Calculated properties

Calculations on a C atom (bonded to 3 H and C; one of 4 alike) of intact adsorbed Zr(NEtMe)4 on bare cubic TaN(100), distorted (coverage 0.65 per nm²) with RPBE ΔSCF on r2SCAN+rVV10 geometries (remark: its lab check passed, but had no case like this; the thin slab distorts; the surface is metastable, as it has a lower form; the slab is probably too thin, so it may be 0.4 eV off; the hole is probably overscreened in this small cell; a charge-transfer final state, so the main line may lie higher) yield a core-level C 1s binding energy (from the Fermi level, calibrated to one measured line) of 286.27 eV.
With PBEsol ΔSCF on r2SCAN+rVV10 geometries, we obtain for a C atom (in a molecule with no bond to the surface; bonded to 3 H and C; one of 2 alike) of intact adsorbed 3-hexyne on α-cristobalite SiO2(101) with 2.4 OSiMe3 and 2.4 OH per nm² (coverage 0.61 per nm²) (remark: its lab check passed, but had no case like this; one of several forms of this termination; at best metastable, as a reacted form is lower) a core-level C 1s binding energy (from the vacuum level of the adsorbate-free surface, calibrated to one measured line) of 289.46 eV.